Calculated properties

At the r2SCAN meta-GGA level, intermetallic Ba2Pd5In4 [Fmmm, No. 69] shows an abs. cross section per particle volume (small sphere in water, 400–700 nm) of 26 μm²/μm³ and an abs. cross section per particle volume (small sphere in water, 700–1350 nm) of 5.9 μm²/μm³.

According to r2SCAN meta-GGA, intermetallic Ti3Pt2In3 [P-62m, No. 189] has an abs. cross section per particle volume (small sphere in water, 400–700 nm) of 15 μm²/μm³ and an abs. cross section per particle volume (small sphere in water, 700–1350 nm) of 4.0 μm²/μm³.

According to r2SCAN+rVV10, intermetallic BaSrIrCu [R3m, No. 160] has an abs. cross section per particle volume (small sphere in water, 400–700 nm) of 21 μm²/μm³ and an abs. cross section per particle volume (small sphere in water, 700–1350 nm) of 10 μm²/μm³.

At the r2SCAN meta-GGA level, zirconium silver arsenide (Zr6AgAs2) [P-62m, No. 189] shows an abs. cross section per particle volume (small sphere in water, 400–700 nm) of 15 μm²/μm³ and an abs. cross section per particle volume (small sphere in water, 700–1350 nm) of 4.3 μm²/μm³.

According to r2SCAN meta-GGA, intermetallic Hf2NbGa [P4/mmm, No. 123] has an abs. cross section per particle volume (small sphere in water, 400–700 nm) of 12 μm²/μm³ and an abs. cross section per particle volume (small sphere in water, 700–1350 nm) of 5.9 μm²/μm³.

According to r2SCAN meta-GGA, Ca2Pd3Ga2 [C2/m] has an abs. cross section per particle volume (small sphere in water, 400–700 nm) of 26 μm²/μm³ and an abs. cross section per particle volume (small sphere in water, 700–1350 nm) of 6.5 μm²/μm³.

At the r2SCAN meta-GGA level, ScMg2CBi [P4/mmm] shows an abs. cross section per particle volume (small sphere in water, 400–700 nm) of 12 μm²/μm³ and an abs. cross section per particle volume (small sphere in water, 700–1350 nm) of 2.9 μm²/μm³.

According to r2SCAN meta-GGA, intermetallic MoNiPt2 [Pmmn, No. 59] has an abs. cross section per particle volume (small sphere in water, 400–700 nm) of 7.1 μm²/μm³ and an abs. cross section per particle volume (small sphere in water, 700–1350 nm) of 2.6 μm²/μm³.

According to r2SCAN+rVV10, La4AsPSe2 [P2/m, No. 10] has an abs. cross section per particle volume (small sphere in water, 400–700 nm) of 8.6 μm²/μm³ and an abs. cross section per particle volume (small sphere in water, 700–1350 nm) of 23 μm²/μm³.

According to r2SCAN meta-GGA, intermetallic Ra5Al5Pb [P-6m2, No. 187] has an abs. cross section per particle volume (small sphere in water, 400–700 nm) of 15 μm²/μm³ and an abs. cross section per particle volume (small sphere in water, 700–1350 nm) of 4.0 μm²/μm³.

According to r2SCAN meta-GGA, intermetallic BaMg2Ga [Cmcm, No. 63] has an abs. cross section per particle volume (small sphere in water, 400–700 nm) of 16 μm²/μm³ and an abs. cross section per particle volume (small sphere in water, 700–1350 nm) of 5.5 μm²/μm³.

At the r2SCAN meta-GGA level, lanthanum platinum aluminum silicide (LaPt2Al4Si) [P4/nmm, No. 129] shows an abs. cross section per particle volume (small sphere in water, 400–700 nm) of 20 μm²/μm³ and an abs. cross section per particle volume (small sphere in water, 700–1350 nm) of 7.6 μm²/μm³.

At the r2SCAN meta-GGA level, intermetallic CaPtCuGa2 [I-4m2, No. 119] shows an abs. cross section per particle volume (small sphere in water, 400–700 nm) of 36 μm²/μm³ and an abs. cross section per particle volume (small sphere in water, 700–1350 nm) of 3.5 μm²/μm³.

At the r2SCAN meta-GGA level, intermetallic Y2NiRuAl [Imm2, No. 44] shows an abs. cross section per particle volume (small sphere in water, 400–700 nm) of 14 μm²/μm³ and an abs. cross section per particle volume (small sphere in water, 700–1350 nm) of 5.6 μm²/μm³.

At the r2SCAN meta-GGA level, intermetallic Sc5Rh2PdIn2 [P4/mbm, No. 127] shows an abs. cross section per particle volume (small sphere in water, 400–700 nm) of 16 μm²/μm³ and an abs. cross section per particle volume (small sphere in water, 700–1350 nm) of 5.8 μm²/μm³.

According to r2SCAN meta-GGA, strontium iridium platinum antimonide (Sr2Ir3PtSb4) [P-4m2, No. 115] has an abs. cross section per particle volume (small sphere in water, 400–700 nm) of 26 μm²/μm³ and an abs. cross section per particle volume (small sphere in water, 700–1350 nm) of 6.9 μm²/μm³.

At the r2SCAN+rVV10 level, bismuth platinum telluride (BiPtTe) [Pmn21, No. 31] shows an abs. cross section per particle volume (small sphere in water, 400–700 nm) of 13 μm²/μm³ and an abs. cross section per particle volume (small sphere in water, 700–1350 nm) of 5.4 μm²/μm³.

According to r2SCAN+rVV10, CoTh2Br2 [C2/m] has an abs. cross section per particle volume (small sphere in water, 400–700 nm) of 13 μm²/μm³ and an abs. cross section per particle volume (small sphere in water, 700–1350 nm) of 7.7 μm²/μm³.

At the r2SCAN+rVV10 level, K3Ag2PdCl9 [P-3m1] shows an abs. cross section per particle volume (small sphere in water, 400–700 nm) of 35 μm²/μm³ and an abs. cross section per particle volume (small sphere in water, 700–1350 nm) of 20 μm²/μm³.

According to r2SCAN meta-GGA, manganese gold germanide (MnAu6Ge) [I4/mmm, No. 139] has an abs. cross section per particle volume (small sphere in water, 400–700 nm) of 16 μm²/μm³ and an abs. cross section per particle volume (small sphere in water, 700–1350 nm) of 4.0 μm²/μm³.

According to r2SCAN meta-GGA, intermetallic Rh5IrPt4 [P4/mmm, No. 123] has an abs. cross section per particle volume (small sphere in water, 400–700 nm) of 7.6 μm²/μm³ and an abs. cross section per particle volume (small sphere in water, 700–1350 nm) of 1.5 μm²/μm³.

At the r2SCAN+rVV10 level, La6PtSe5 [C2/m] shows an abs. cross section per particle volume (small sphere in water, 400–700 nm) of 21 μm²/μm³ and an abs. cross section per particle volume (small sphere in water, 700–1350 nm) of 14 μm²/μm³.

According to r2SCAN+rVV10, La4GeSbSe2 [P2/m, No. 10] has an abs. cross section per particle volume (small sphere in water, 400–700 nm) of 13 μm²/μm³ and an abs. cross section per particle volume (small sphere in water, 700–1350 nm) of 6.7 μm²/μm³.

According to r2SCAN meta-GGA, intermetallic Mg2ZrTi [P4mm, No. 99] has an abs. cross section per particle volume (small sphere in water, 400–700 nm) of 12 μm²/μm³ and an abs. cross section per particle volume (small sphere in water, 700–1350 nm) of 3.6 μm²/μm³.

According to r2SCAN meta-GGA, intermetallic Hf2FePd [P4/mmm, No. 123] has an abs. cross section per particle volume (small sphere in water, 400–700 nm) of 17 μm²/μm³ and an abs. cross section per particle volume (small sphere in water, 700–1350 nm) of 6.9 μm²/μm³.

At the r2SCAN meta-GGA level, intermetallic MgZr4Zn5 [P4/mmm, No. 123] shows an abs. cross section per particle volume (small sphere in water, 400–700 nm) of 14 μm²/μm³ and an abs. cross section per particle volume (small sphere in water, 700–1350 nm) of 4.3 μm²/μm³.

At the r2SCAN meta-GGA level, praseodymium aluminum germanide (PrAlGe) [I41md, No. 109] shows an abs. cross section per particle volume (small sphere in water, 400–700 nm) of 15 μm²/μm³ and an abs. cross section per particle volume (small sphere in water, 700–1350 nm) of 5.0 μm²/μm³.

According to r2SCAN meta-GGA, Mg2Ga6Al [Amm2] has an abs. cross section per particle volume (small sphere in water, 400–700 nm) of 3.3 μm²/μm³ and an abs. cross section per particle volume (small sphere in water, 700–1350 nm) of 0.94 μm²/μm³.

According to r2SCAN meta-GGA, scandium silver carbide (Sc3AgC) [Pm-3m, No. 221] has an abs. cross section per particle volume (small sphere in water, 400–700 nm) of 15 μm²/μm³ and an abs. cross section per particle volume (small sphere in water, 700–1350 nm) of 7.3 μm²/μm³.

According to r2SCAN+rVV10, intermetallic YMgBi2 [P4/nmm, No. 129] has an abs. cross section per particle volume (small sphere in water, 400–700 nm) of 11 μm²/μm³ and an abs. cross section per particle volume (small sphere in water, 700–1350 nm) of 6.0 μm²/μm³.

According to r2SCAN+rVV10, strontium lanthanum tin nitride (SrLa2SnN) [P4/mmm, No. 123] has an abs. cross section per particle volume (small sphere in water, 400–700 nm) of 14 μm²/μm³ and an abs. cross section per particle volume (small sphere in water, 700–1350 nm) of 8.9 μm²/μm³.

At the r2SCAN meta-GGA level, intermetallic HfZrCoRh [F-43m, No. 216] shows an abs. cross section per particle volume (small sphere in water, 400–700 nm) of 14 μm²/μm³ and an abs. cross section per particle volume (small sphere in water, 700–1350 nm) of 7.2 μm²/μm³.